{"formula": "orthorhombic Li5PS4F2", "sg": "Amm2, no. 38", "xc": "r2SCAN meta-GGA", "DOS effective mass m_d* of the conduction band [m_0]": 1.1, "CB effective density of states at 300 K [per cm³]": 2.8e+19, "energy offset of the second conduction band from the first [eV]": 1.05, "effective mass of holes [m_0]": 1.4, "hole density-of-states effective mass [m_0]": 2.5, "valence band effective density of states N_v at 300 K [per cm³]": 1e+20}
{"formula": "tetragonal Na2CaThF8 (sodium calcium thorium fluoride)", "sg": "I-4m2, no. 119", "xc": "r2SCAN meta-GGA", "DOS effective mass m_d* of the conduction band [m_0]": 23, "CB effective density of states at 300 K [per cm³]": 2.7e+21, "energy offset of the second conduction band from the first [eV]": 0.00, "effective mass of holes [m_0]": 3.9, "hole density-of-states effective mass [m_0]": 3.9, "valence band effective density of states N_v at 300 K [per cm³]": 2e+20}
{"formula": "tetragonal Cs2ScBr5 (cesium scandium bromide)", "sg": "I4mm, no. 107", "xc": "r2SCAN+rVV10", "DOS effective mass m_d* of the conduction band [m_0]": 7.3, "CB effective density of states at 300 K [per cm³]": 4.9e+20, "energy offset of the second conduction band from the first [eV]": 0.06, "effective mass of holes [m_0]": 2.5, "hole density-of-states effective mass [m_0]": 3.5, "valence band effective density of states N_v at 300 K [per cm³]": 1.6e+20}
{"formula": "monoclinic Li3MnSiO4(CO3)", "sg": "P21/m, no. 11", "xc": "r2SCAN+U", "DOS effective mass m_d* of the conduction band [m_0]": 9.5, "CB effective density of states at 300 K [per cm³]": 7.4e+20, "spacing of the two lowest conduction bands in the spin channel of the CBM [eV]": 0.00, "effective mass of holes [m_0]": 20, "hole density-of-states effective mass [m_0]": 15, "valence band effective density of states N_v at 300 K [per cm³]": 1.4e+21}
{"formula": "monoclinic YTa(PO4)2(SO4)", "sg": "Cc, no. 9", "xc": "r2SCAN meta-GGA", "DOS effective mass m_d* of the conduction band [m_0]": 6.0, "CB effective density of states at 300 K [per cm³]": 3.7e+20, "energy offset of the second conduction band from the first [eV]": 0.12, "effective mass of holes [m_0]": 5.0, "hole density-of-states effective mass [m_0]": 5.8, "valence band effective density of states N_v at 300 K [per cm³]": 3.5e+20}
{"formula": "orthorhombic Rb4Mg3H10 (rubidium magnesium hydride)", "sg": "Cmce, no. 64", "xc": "r2SCAN meta-GGA", "DOS effective mass m_d* of the conduction band [m_0]": 0.90, "CB effective density of states at 300 K [per cm³]": 2.1e+19, "energy offset of the second conduction band from the first [eV]": 0.32, "effective mass of holes [m_0]": 2.2, "hole density-of-states effective mass [m_0]": 3.2, "valence band effective density of states N_v at 300 K [per cm³]": 1.4e+20}
{"formula": "rhombohedral MgCd4Te5 (magnesium cadmium telluride)", "sg": "R3m, no. 160", "xc": "r2SCAN+rVV10", "DOS effective mass m_d* of the conduction band [m_0]": 0.11, "CB effective density of states at 300 K [per cm³]": 9.8e+17, "energy offset of the second conduction band from the first [eV]": 0.84, "effective mass of holes [m_0]": 0.88, "hole density-of-states effective mass [m_0]": 1.6, "valence band effective density of states N_v at 300 K [per cm³]": 5.1e+19}
{"formula": "NaCdCl3", "sg": "R-3", "xc": "r2SCAN+rVV10", "DOS effective mass m_d* of the conduction band [m_0]": 0.42, "CB effective density of states at 300 K [per cm³]": 6.9e+18, "energy offset of the second conduction band from the first [eV]": 1.34, "effective mass of holes [m_0]": 4.7, "hole density-of-states effective mass [m_0]": 14, "valence band effective density of states N_v at 300 K [per cm³]": 1.3e+21}
{"formula": "tetragonal Ba5Tm8Zn4O21 (barium thulium zinc oxide)", "sg": "I4/m, no. 87", "xc": "r2SCAN meta-GGA", "DOS effective mass m_d* of the conduction band [m_0]": 3.3, "CB effective density of states at 300 K [per cm³]": 1.5e+20, "energy offset of the second conduction band from the first [eV]": 0.20, "effective mass of holes [m_0]": 1.5, "hole density-of-states effective mass [m_0]": 2.2, "valence band effective density of states N_v at 300 K [per cm³]": 8e+19}
{"formula": "orthorhombic Ba2GaTiS5 (barium gallium titanium sulfide)", "sg": "Cmc21, no. 36", "xc": "r2SCAN+rVV10", "DOS effective mass m_d* of the conduction band [m_0]": 0.97, "CB effective density of states at 300 K [per cm³]": 2.4e+19, "spacing of the two lowest conduction bands in the spin channel of the CBM [eV]": 0.19, "effective mass of holes [m_0]": 8.1, "hole density-of-states effective mass [m_0]": 13, "valence band effective density of states N_v at 300 K [per cm³]": 1.2e+21}
{"formula": "SrGdAl3O7 melilite", "sg": "Cmm2, no. 35", "xc": "r2SCAN meta-GGA", "DOS effective mass m_d* of the conduction band [m_0]": 36, "CB effective density of states at 300 K [per cm³]": 5.3e+21, "spacing of the two lowest conduction bands in the spin channel of the CBM [eV]": 0.00, "effective mass of holes [m_0]": 7.0, "hole density-of-states effective mass [m_0]": 8.1, "valence band effective density of states N_v at 300 K [per cm³]": 5.8e+20}
{"formula": "monoclinic RaMn2O4 (radium manganese oxide)", "sg": "P21/m, no. 11", "xc": "r2SCAN+U", "DOS effective mass m_d* of the conduction band [m_0]": 9.1, "CB effective density of states at 300 K [per cm³]": 6.9e+20, "spacing of the two lowest conduction bands in the spin channel of the CBM [eV]": 0.00, "effective mass of holes [m_0]": 1.1, "hole density-of-states effective mass [m_0]": 2.7, "valence band effective density of states N_v at 300 K [per cm³]": 1.1e+20}
{"formula": "LiLaBiH", "sg": "P4/nmm", "xc": "r2SCAN meta-GGA", "DOS effective mass m_d* of the conduction band [m_0]": 1.2, "CB effective density of states at 300 K [per cm³]": 3.3e+19, "energy offset of the second conduction band from the first [eV]": 0.31, "effective mass of holes [m_0]": 0.29, "hole density-of-states effective mass [m_0]": 0.34, "valence band effective density of states N_v at 300 K [per cm³]": 5e+18}
{"formula": "tetragonal MnF3 (manganese(III) fluoride)", "sg": "P42/mnm, no. 136", "xc": "r2SCAN+U", "DOS effective mass m_d* of the conduction band [m_0]": 27, "CB effective density of states at 300 K [per cm³]": 3.5e+21, "spacing of the two lowest conduction bands in the spin channel of the CBM [eV]": 0.00, "effective mass of holes [m_0]": 2.0, "hole density-of-states effective mass [m_0]": 3.3, "valence band effective density of states N_v at 300 K [per cm³]": 1.5e+20}
{"formula": "monoclinic NaPuO2 (sodium plutonium oxide)", "sg": "C2/c, no. 15", "xc": "r2SCAN meta-GGA", "DOS effective mass m_d* of the conduction band [m_0]": 4.8, "CB effective density of states at 300 K [per cm³]": 2.7e+20, "spacing of the two lowest conduction bands in the spin channel of the CBM [eV]": 0.00, "energy of the opposite-spin conduction band minimum above the CBM [eV]": 0.44, "effective mass of holes [m_0]": 7.1, "hole density-of-states effective mass [m_0]": 5.4}
{"formula": "monoclinic Ge3Cl5F", "sg": "Cm, no. 8", "xc": "r2SCAN+rVV10", "DOS effective mass m_d* of the conduction band [m_0]": 2.7, "CB effective density of states at 300 K [per cm³]": 1.1e+20, "energy offset of the second conduction band from the first [eV]": 0.15, "effective mass of holes [m_0]": 5.4, "hole density-of-states effective mass [m_0]": 5.1, "valence band effective density of states N_v at 300 K [per cm³]": 2.9e+20}
{"formula": "Mg2(PO4)Cl", "sg": "Pna21", "xc": "r2SCAN meta-GGA", "DOS effective mass m_d* of the conduction band [m_0]": 0.43, "CB effective density of states at 300 K [per cm³]": 7.1e+18, "energy offset of the second conduction band from the first [eV]": 1.27, "effective mass of holes [m_0]": 23, "hole density-of-states effective mass [m_0]": 23, "valence band effective density of states N_v at 300 K [per cm³]": 2.8e+21}
{"formula": "rhombohedral NiBr2 (nickel bromide)", "sg": "R-3m, no. 166", "xc": "r2SCAN+U+rVV10", "DOS effective mass m_d* of the conduction band [m_0]": 12, "CB effective density of states at 300 K [per cm³]": 1.1e+21, "spacing of the two lowest conduction bands in the spin channel of the CBM [eV]": 0.13, "effective mass of holes [m_0]": 2.2, "hole density-of-states effective mass [m_0]": 5.4, "valence band effective density of states N_v at 300 K [per cm³]": 3.1e+20}
{"formula": "HgZr4S8", "sg": "R-3m", "xc": "r2SCAN+rVV10", "DOS effective mass m_d* of the conduction band [m_0]": 3.7, "CB effective density of states at 300 K [per cm³]": 1.8e+20, "energy offset of the second conduction band from the first [eV]": 0.00, "effective mass of holes [m_0]": 0.24, "hole density-of-states effective mass [m_0]": 0.26, "valence band effective density of states N_v at 300 K [per cm³]": 3.3e+18}
{"formula": "orthorhombic Cs3PO3F2", "sg": "Fmm2, no. 42", "xc": "r2SCAN meta-GGA", "DOS effective mass m_d* of the conduction band [m_0]": 0.45, "CB effective density of states at 300 K [per cm³]": 7.6e+18, "energy offset of the second conduction band from the first [eV]": 1.01, "effective mass of holes [m_0]": 8.3, "hole density-of-states effective mass [m_0]": 8.7, "valence band effective density of states N_v at 300 K [per cm³]": 6.4e+20}
{"formula": "pyrochlore Y2V2O7", "xc": "r2SCAN+U", "DOS effective mass m_d* of the conduction band [m_0]": 0.58, "CB effective density of states at 300 K [per cm³]": 1.1e+19, "spacing of the two lowest conduction bands in the spin channel of the CBM [eV]": 0.00, "energy of the opposite-spin conduction band minimum above the CBM [eV]": 1.01, "effective mass of holes [m_0]": 11, "hole density-of-states effective mass [m_0]": 18}
{"formula": "rhombohedral Mg3IO6", "sg": "R-3, no. 148", "xc": "r2SCAN meta-GGA", "DOS effective mass m_d* of the conduction band [m_0]": 1.5, "CB effective density of states at 300 K [per cm³]": 4.8e+19, "energy offset of the second conduction band from the first [eV]": 1.74, "effective mass of holes [m_0]": 9.2, "hole density-of-states effective mass [m_0]": 14, "valence band effective density of states N_v at 300 K [per cm³]": 1.3e+21}
{"formula": "rhombohedral Sn3PS4Cl3", "sg": "R3, no. 146", "xc": "r2SCAN+rVV10", "DOS effective mass m_d* of the conduction band [m_0]": 5.2, "CB effective density of states at 300 K [per cm³]": 2.9e+20, "energy offset of the second conduction band from the first [eV]": 0.35, "effective mass of holes [m_0]": 0.87, "hole density-of-states effective mass [m_0]": 5.2, "valence band effective density of states N_v at 300 K [per cm³]": 2.9e+20}
{"formula": "triclinic C24H31KN4O16", "sg": "P-1, no. 2", "xc": "r2SCAN+rVV10", "DOS effective mass m_d* of the conduction band [m_0]": 12, "CB effective density of states at 300 K [per cm³]": 1e+21, "energy offset of the second conduction band from the first [eV]": 0.00, "effective mass of holes [m_0]": 4.0, "hole density-of-states effective mass [m_0]": 4.0, "valence band effective density of states N_v at 300 K [per cm³]": 2e+20}